Formula	Space group	System	Theory	Result
Sr2ZnIn2	C2/m	-	hybrid DFT (HSE06)	density of states N(E) averaged over approximately E_F ± 0.4 eV 0.555 states/eV per atom
V	Im-3m	Pt substituting for V, 6.25% Pt	DFT (PBEsol)	density of states N(E) averaged over approximately E_F ± 0.4 eV 1.320 states/eV per atom
NbVGe2Sb2	P4mm	-	r2SCAN+D3(BJ)	density of states N(E) averaged over approximately E_F ± 0.4 eV 0.267 states/eV per atom
tetragonal Ba2Pt5Si	I4mm, no. 107	-	optB88-vdW	density of states N(E) averaged over approximately E_F ± 0.4 eV 0.363 states/eV per atom
monoclinic BaSrAgB2S6	Cm, no. 8	-	hybrid DFT (HSE06)	density of states N(E) averaged over approximately E_F ± 0.4 eV 0.075 states/eV per atom
tetragonal Pt5CdSi	P4/mmm, no. 123	-	hybrid DFT (HSE06)	density of states N(E) averaged over approximately E_F ± 0.4 eV 0.484 states/eV per atom
tetragonal MnCo3Ga4	P4/mmm, no. 123	substitutional iridium impurity at the cobalt site (8-fold site), 1 in every 12 substituted	DFT (PBEsol)	density of states N(E) averaged over approximately E_F ± 0.4 eV 0.530 states/eV per atom; spin polarisation near the Fermi level -5.65 %; net spin magnetic moment per cell 9.3 μB; largest atomic spin magnetic moment 2.361 μB
hexagonal TiMoAlC	P63mc, no. 186	neutral molybdenum vacancy, simulation box of 32 atoms	DFT (LDA)	density of states N(E) averaged over approximately E_F ± 0.4 eV 0.458 states/eV per atom
triclinic Pt3Cu7	P-1, no. 2	neutral platinum vacancy (next to 10 Cu and 2 Pt), simulation box of 30 atoms	r2SCAN+SOC	density of states N(E) averaged over approximately E_F ± 0.4 eV 0.443 states/eV per atom
monoclinic Rb2TaF2Br4	C2/m, no. 12	-	r2SCAN+SOC	density of states N(E) averaged over approximately E_F ± 0.4 eV 0.296 states/eV per atom
Mg2La3Ag	P4/mmm	Zn substituting for Ag, 1 in 4	WC	density of states N(E) averaged over approximately E_F ± 0.4 eV 1.056 states/eV per atom
Ca2RhAgN	P4/mmm	Sr substituting for Ca, 1 in 12	DFT (PBEsol)	density of states N(E) averaged over approximately E_F ± 0.4 eV 0.377 states/eV per atom
orthorhombic CaMg5Pt6	Cmmm, no. 65	substitutional cadmium impurity at the magnesium site (site 2 of 3), 1 in every 15 substituted	DFT (r2SCAN)	density of states N(E) averaged over approximately E_F ± 0.4 eV 0.231 states/eV per atom
cubic ScNiZn3	Pm-3m, no. 221	-	optB86b-vdW	density of states N(E) averaged over approximately E_F ± 0.4 eV 0.571 states/eV per atom
monoclinic MgAg5Ga6	C2/m, no. 12	-	r2SCAN+D3(BJ)-ATM	density of states N(E) averaged over approximately E_F ± 0.4 eV 0.304 states/eV per atom
tetragonal PtPd9Ag2	P4/mmm, no. 123	substitutional cadmium impurity at the silver site, 1 in every 4 substituted	hybrid DFT (HSE06)	density of states N(E) averaged over approximately E_F ± 0.4 eV 0.899 states/eV per atom